ScIn2AlN4 (Amm2), Hf dopant on a Sc site, 1 out of 4 by PBEsol -> substitution energy 0.47 eV
VTe4 (Cccm), neutral V vacancy, 30-atom cell, V-rich by LDA (remark: doubtful: it includes the strain energy of another functional's geometry) -> defect formation energy 1.60 eV